Computed values

Within PBEsol, As2 Co1 Rh1 (space group Pmn2₁) is found to have a density of states within about 0.4 eV of the Fermi level of 0.540 states/eV per atom.
The v_Al⁰ defect (6-fold site) in Al3 Cu3 Ir2 (space group P3m1) (simulation box of 32 atoms) was studied in PBEsol, where its density of states within about 0.4 eV of the Fermi level equals 0.363 states/eV per atom.
MnAgIn2Te4 (space group I-42m) was studied in HSE06, where its largest spin moment on one atom equals 4.541 μB.
Within LDA, the (001) surface of Ga2Al (space group P4/mmm) (6.1 Å film) is found to have a surface energy of 0.7 J/m².
The (101) surface plane of Mo2 Rh1 V3 (space group P4/mmm) (d_slab = 11.5 Å) was studied in PET-OMat-S (machine-learned potential), where its surface energy equals 2.7 J/m².
Within r²SCAN, the v_Ru⁰ defect (site 2 of 2) in Ru4 Ti5 Zn1 (space group P4/mmm) (simulation box of 40 atoms) is found to have a density of states within about 0.4 eV of the Fermi level of 0.446 states/eV per atom.
As substituting for Te in Rb2KTeH (space group P4/mmm) (1 in 8) was studied in PBEsol, where its net spin moment of the cell equals 1 μB and its largest spin moment on one atom equals 0.748 μB.
Within r²SCAN, the (101̄0) surface plane of Br6 Li2 Rb1 Sb1 (space group R3̄) (d_slab = 7.9 Å) is found to have an ionization potential of 6.5 eV.
The In_W defect in trirutile WV₂O₆ (site fraction 1/4) was studied in HSE06, where its density of states within about 0.4 eV of the Fermi level equals 0.054 states/eV per atom, its spin polarisation near the Fermi level equals 99.99 %, its net spin moment of the cell equals 13 μB and its largest spin moment on one atom equals 1.603 μB.
Within LDA, the (100) surface of ZnSeF (space group C2) (17.0 Å film) is found to have an electron affinity of 4.7 eV.
The (110) surface plane of Al2 Se1 Si1 (space group I4̄2d) (d_slab = 4.0 Å) was studied in PBEsol, where its ionization potential equals 5.3 eV.
Within vdW-DF-cx, Mg1 Pd1 Ti1 (space group P4/nmm) is found to have a density of states within about 0.4 eV of the Fermi level of 0.617 states/eV per atom.